{"formula": "α-quartz O2Si", "sg": "P3_221, no. 154", "case": "vanadium on the Si site, in its lowest form at each charge", "xc": "r2SCAN meta-GGA", "remark": "the supercell may bias an open shell's anisotropy; not checked against measurements", "lowest principal value of the elastic dipole (positive if it expands the crystal) (charge -1, Fermi level at the valence band top) [eV]": 0.9, "middle principal value of the elastic dipole (positive if it expands the crystal) (charge -1, Fermi level at the valence band top) [eV]": 2.8, "highest principal value of the elastic dipole (positive if it expands the crystal) (charge -1, Fermi level at the valence band top) [eV]": 6.7}
{"formula": "C11b MoSi2", "case": "Ge on the Si site (Ge_Si)", "xc": "GGA-PBEsol", "remark": "not checked against measurements", "lowest principal value of the elastic dipole (positive if it expands the crystal) [eV]": 2.9, "middle principal value of the elastic dipole (positive if it expands the crystal) [eV]": 2.9, "highest principal value of the elastic dipole (positive if it expands the crystal) [eV]": 3.7}
{"formula": "bixbyite In2O3", "sg": "Ia-3", "case": "vacancy of O next to a vacancy of O, in its lowest form at each charge", "xc": "DD-r2SCAN", "remark": "not checked against measurements", "lowest principal value of the elastic dipole (positive if it expands the crystal) (charge +2, Fermi level at the valence band top) [eV]": -0.2, "middle principal value of the elastic dipole (positive if it expands the crystal) (charge +2, Fermi level at the valence band top) [eV]": 1.9, "highest principal value of the elastic dipole (positive if it expands the crystal) (charge +2, Fermi level at the valence band top) [eV]": 5.8}
{"formula": "wurtzite GaN", "case": "Be on the Ga site (Be_Ga), in its lowest form at each charge", "xc": "r2SCAN meta-GGA", "remark": "not checked against measurements", "lowest principal value of the elastic dipole (positive if it expands the crystal) (charge 0) [eV]": -5.9, "middle principal value of the elastic dipole (positive if it expands the crystal) (charge 0) [eV]": -5.9, "highest principal value of the elastic dipole (positive if it expands the crystal) (charge 0) [eV]": -3.3}
{"formula": "alpha-Al2O3", "sg": "R-3c", "case": "Cr on Al's site, in its lowest form at each charge", "xc": "HSE06 hybrid DFT", "remark": "the supercell may bias an open shell's anisotropy; not checked against measurements", "lowest principal value of the elastic dipole (positive if it expands the crystal) (charge +1, Fermi level at the valence band top) [eV]": 0.2, "middle principal value of the elastic dipole (positive if it expands the crystal) (charge +1, Fermi level at the valence band top) [eV]": 0.2, "highest principal value of the elastic dipole (positive if it expands the crystal) (charge +1, Fermi level at the valence band top) [eV]": 8.1}
{"formula": "A-La2O3", "case": "Bi on the La site (Bi_La), in its lowest form at each charge", "xc": "DD-r2SCAN", "remark": "not checked against measurements", "lowest principal value of the elastic dipole (positive if it expands the crystal) (charge 0) [eV]": -0.8, "middle principal value of the elastic dipole (positive if it expands the crystal) (charge 0) [eV]": -0.8, "highest principal value of the elastic dipole (positive if it expands the crystal) (charge 0) [eV]": 0.1}
{"formula": "anatase O2Ti", "sg": "I4_1/amd, no. 141", "case": "interstitial Cl atom (Cl_i), in the lowest form on its migration path", "xc": "r2SCAN meta-GGA", "remark": "a rival form or path lies close; not checked against measurements", "lowest principal value of the elastic dipole (positive if it expands the crystal) (charge +1, Fermi level at the valence band top) [eV]": 11.2, "middle principal value of the elastic dipole (positive if it expands the crystal) (charge +1, Fermi level at the valence band top) [eV]": 13.8, "highest principal value of the elastic dipole (positive if it expands the crystal) (charge +1, Fermi level at the valence band top) [eV]": 25.6}
{"formula": "cuprite (Cu2O)", "case": "Mg on the Cu site (Mg_Cu), in its lowest form at each charge", "xc": "DD-r2SCAN", "remark": "the supercell may bias an open shell's anisotropy; not checked against measurements", "lowest principal value of the elastic dipole (positive if it expands the crystal) (charge 0) [eV]": -8.9, "middle principal value of the elastic dipole (positive if it expands the crystal) (charge 0) [eV]": -8.3, "highest principal value of the elastic dipole (positive if it expands the crystal) (charge 0) [eV]": -6.1}
{"formula": "diamond cubic Si", "case": "complex formed by a substitutional As dopant and an interstitial Cl atom (As_Si–Cl_i), in its lowest form at each charge", "xc": "DD-r2SCAN", "lowest principal value of the elastic dipole (positive if it expands the crystal) (charge 0) [eV]": 3.9, "middle principal value of the elastic dipole (positive if it expands the crystal) (charge 0) [eV]": 5.5, "highest principal value of the elastic dipole (positive if it expands the crystal) (charge 0) [eV]": 30.4}
{"formula": "4H-CSi", "sg": "P6_3mc, no. 186", "case": "complex formed by B on the C site and a C vacancy (B_C–V_C), in the lowest form on its migration path", "xc": "HSE06 hybrid DFT", "remark": "a rival form or path lies close; not checked against measurements", "lowest principal value of the elastic dipole (positive if it expands the crystal) (charge -1, Fermi level at the valence band top) [eV]": -10.3, "middle principal value of the elastic dipole (positive if it expands the crystal) (charge -1, Fermi level at the valence band top) [eV]": -0.3, "highest principal value of the elastic dipole (positive if it expands the crystal) (charge -1, Fermi level at the valence band top) [eV]": 21.6}
{"formula": "C54 Si2Ti", "case": "complex formed by Sn on the Ti site and a Ti vacancy (Sn_Ti–V_Ti), in the lowest form on its migration path", "xc": "RPBE", "remark": "a rival form or path lies close; not checked against measurements", "lowest principal value of the elastic dipole (positive if it expands the crystal) [eV]": 1.4, "middle principal value of the elastic dipole (positive if it expands the crystal) [eV]": 9.1, "highest principal value of the elastic dipole (positive if it expands the crystal) [eV]": 13.2}
{"formula": "MgO", "sg": "Fm-3m", "case": "Li on Mg's site, in its lowest form at each charge", "xc": "DD-r2SCAN", "remark": "the supercell may bias an open shell's anisotropy; not checked against measurements", "lowest principal value of the elastic dipole (positive if it expands the crystal) (charge 0) [eV]": 0.6, "middle principal value of the elastic dipole (positive if it expands the crystal) (charge 0) [eV]": 0.6, "highest principal value of the elastic dipole (positive if it expands the crystal) (charge 0) [eV]": 1.6}
{"formula": "GaInO4Zn", "sg": "P2/m, no. 10", "case": "antisite Zn on the In sublattice (Zn_In), with its cations ordered, in its lowest form at each charge", "xc": "HSEsol", "remark": "the supercell may bias an open shell's anisotropy; not checked against measurements", "lowest principal value of the elastic dipole (positive if it expands the crystal) (charge 0) [eV]": -8.6, "middle principal value of the elastic dipole (positive if it expands the crystal) (charge 0) [eV]": -7.7, "highest principal value of the elastic dipole (positive if it expands the crystal) (charge 0) [eV]": -2.8}
{"formula": "c-BN", "case": "complex formed by O on the N site and O on the N site (O_N–O_N), in its lowest form at each charge", "xc": "DD-r2SCAN", "remark": "not checked against measurements", "lowest principal value of the elastic dipole (positive if it expands the crystal) (charge 0) [eV]": -13.1, "middle principal value of the elastic dipole (positive if it expands the crystal) (charge 0) [eV]": 2.2, "highest principal value of the elastic dipole (positive if it expands the crystal) (charge 0) [eV]": 41.7}
{"formula": "ordered Hf0.5Zr0.5O2", "sg": "Pc, no. 7", "case": "complex formed by F on the O site and an interstitial H atom (F_O–H_i), an ordered alloy, in its lowest form at each charge", "xc": "DD-r2SCAN", "remark": "not checked against measurements", "lowest principal value of the elastic dipole (positive if it expands the crystal) (charge -2, Fermi level at the valence band top) [eV]": 0.0, "middle principal value of the elastic dipole (positive if it expands the crystal) (charge -2, Fermi level at the valence band top) [eV]": 9.9, "highest principal value of the elastic dipole (positive if it expands the crystal) (charge -2, Fermi level at the valence band top) [eV]": 19.6}
{"formula": "HfO2", "sg": "Pca21", "case": "Ti on Hf's site next to interstitial O, in its lowest form at each charge", "xc": "HSE06 hybrid DFT", "remark": "not checked against measurements", "lowest principal value of the elastic dipole (positive if it expands the crystal) (charge -2, Fermi level at the valence band top) [eV]": -1.9, "middle principal value of the elastic dipole (positive if it expands the crystal) (charge -2, Fermi level at the valence band top) [eV]": 7.4, "highest principal value of the elastic dipole (positive if it expands the crystal) (charge -2, Fermi level at the valence band top) [eV]": 17.9}
{"formula": "zincblende Si0.5Ge0.5", "case": "interstitial C atom (C_i), an ordered alloy, in its lowest form at each charge", "xc": "r2SCAN meta-GGA", "remark": "not checked against measurements", "lowest principal value of the elastic dipole (positive if it expands the crystal) (charge 0) [eV]": -5.0, "middle principal value of the elastic dipole (positive if it expands the crystal) (charge 0) [eV]": 5.0, "highest principal value of the elastic dipole (positive if it expands the crystal) (charge 0) [eV]": 15.2}
{"formula": "diamond-cubic Ge", "sg": "Fd-3m", "case": "P on Ge's site next to P on Ge's site, in its lowest form at each charge", "xc": "r2SCAN meta-GGA", "lowest principal value of the elastic dipole (positive if it expands the crystal) (charge 0) [eV]": -6.4, "middle principal value of the elastic dipole (positive if it expands the crystal) (charge 0) [eV]": -6.4, "highest principal value of the elastic dipole (positive if it expands the crystal) (charge 0) [eV]": 12.5}
{"formula": "beta-Ga2O3", "sg": "C2/m, no. 12", "case": "complex formed by C on the O site and Ti on the Ga site (C_O–Ti_Ga), in its lowest form at each charge", "xc": "r2SCAN meta-GGA", "remark": "not checked against measurements", "lowest principal value of the elastic dipole (positive if it expands the crystal) (charge -1, Fermi level at the valence band top) [eV]": 9.2, "middle principal value of the elastic dipole (positive if it expands the crystal) (charge -1, Fermi level at the valence band top) [eV]": 11.1, "highest principal value of the elastic dipole (positive if it expands the crystal) (charge -1, Fermi level at the valence band top) [eV]": 12.3}
{"formula": "sinoite (N2OSi2)", "case": "complex formed by B on the Si site and an interstitial H atom (B_Si–H_i), in its lowest form at each charge", "xc": "HSEsol", "remark": "not checked against measurements", "lowest principal value of the elastic dipole (positive if it expands the crystal) (charge 0) [eV]": -7.2, "middle principal value of the elastic dipole (positive if it expands the crystal) (charge 0) [eV]": -4.1, "highest principal value of the elastic dipole (positive if it expands the crystal) (charge 0) [eV]": 5.1}
{"formula": "hcp Ru", "sg": "P6_3/mmc, no. 194", "case": "Mn–vacancy pair (Mn_Ru–V_Ru), in the lowest form on its migration path", "xc": "RPBE", "remark": "a rival form or path lies close; the same calculation in PBEsol missed its lab check", "lowest principal value of the elastic dipole (positive if it expands the crystal) [eV]": -10.2, "middle principal value of the elastic dipole (positive if it expands the crystal) [eV]": -9.6, "highest principal value of the elastic dipole (positive if it expands the crystal) [eV]": -7.6}
{"formula": "beta-N4Si3", "sg": "P6_3/m, no. 176", "case": "complex formed by Ge on the Si site and an interstitial H atom (Ge_Si–H_i), in its lowest form at each charge", "xc": "DD-r2SCAN", "remark": "not checked against measurements", "lowest principal value of the elastic dipole (positive if it expands the crystal) (charge -1, Fermi level at the valence band top) [eV]": 2.2, "middle principal value of the elastic dipole (positive if it expands the crystal) (charge -1, Fermi level at the valence band top) [eV]": 6.0, "highest principal value of the elastic dipole (positive if it expands the crystal) (charge -1, Fermi level at the valence band top) [eV]": 19.8}
{"formula": "wurtzite AlN", "sg": "P6_3mc, no. 186", "case": "complex formed by As on the N site and a N vacancy (As_N–V_N), in the lowest form on its migration path", "xc": "DD-r2SCAN", "remark": "a rival form or path lies close; not checked against measurements", "lowest principal value of the elastic dipole (positive if it expands the crystal) (charge +1, Fermi level at the valence band top) [eV]": 19.4, "middle principal value of the elastic dipole (positive if it expands the crystal) (charge +1, Fermi level at the valence band top) [eV]": 19.9, "highest principal value of the elastic dipole (positive if it expands the crystal) (charge +1, Fermi level at the valence band top) [eV]": 25.4}
{"formula": "quartz-type GeO2", "case": "O vacancy (V_O), in its lowest form at each charge", "xc": "DD-r2SCAN", "remark": "not checked against measurements", "lowest principal value of the elastic dipole (positive if it expands the crystal) (charge +2, Fermi level at the valence band top) [eV]": -12.6, "middle principal value of the elastic dipole (positive if it expands the crystal) (charge +2, Fermi level at the valence band top) [eV]": -0.6, "highest principal value of the elastic dipole (positive if it expands the crystal) (charge +2, Fermi level at the valence band top) [eV]": 3.1}